First-principles data

When As on N's site next to interstitial H in wurtzite GaN (P63mc) (charge +1, Cs symmetry, local vibrational mode: the 3rd highest of 4, a bend or wag of H across its bond to N) is calculated with r2SCAN, the share of the mode's kinetic energy (on the defect's H) is 0.89 and the angle of the motion from the c axis (for the defect's H) is 90 degrees. When magnesium on the silicon site paired with a silicon-on-nitrogen antisite defect (MgSi–SiN) in beta-silicon nitride (charge +3, C1 but nearly Cs symmetry, local vibrational mode: the 2nd highest of 2, mostly of atoms other than the defect's Si, in a phonon gap) is calculated with r2SCAN (remark: may depend on the cell's size and k-points; may lie within the host's longitudinal optical band), the share of the mode's kinetic energy (on an N 1.90 Å from the defect's Si) is 0.58, the share of the mode's kinetic energy (on an N 1.67 Å from the defect's Si) is 0.05, the share of the mode's kinetic energy (on an N 1.73 Å from the defect's Si, the higher in share of 2 such) is 0.02 and the share of the mode's kinetic energy (on an N 1.73 Å from the defect's Si, the lower in share of 2 such) is 0.02. We ran r2SCAN on silicon on the hafnium site paired with an interstitial nitrogen atom (Si_Hf–Nᵢ) in baddeleyite-type hafnia (charge +2, C1 symmetry, local vibrational mode: the 3rd highest of 4, mainly a stretch of O-Si) and found that its share of the mode's kinetic energy (on an O 1.64 Å from the defect's Si) is 0.64, its share of the mode's kinetic energy (on the defect's Si) is 0.27 and its share of the mode's kinetic energy (on an O 1.68 Å from the defect's Si) is 0.02. When oxygen on the sulfur site paired with tungsten on the molybdenum site (OS–WMo) in 2H-molybdenum disulphide (2H polytype, at the measured lattice, charge 0, Cs symmetry, local vibrational mode: the 2nd highest of 3) is calculated with r2SCAN (remark: may lie within the host's longitudinal optical band), the share of the mode's kinetic energy (on the defect's O) is 0.88, the share of the mode's kinetic energy (on a Mo 2.08 Å from the defect's O, the higher in share of 2 such) is 0.03, the share of the mode's kinetic energy (on a Mo 2.08 Å from the defect's O, the lower in share of 2 such) is 0.03 and the angle of the motion from the c axis (for the defect's O) is 83 degrees.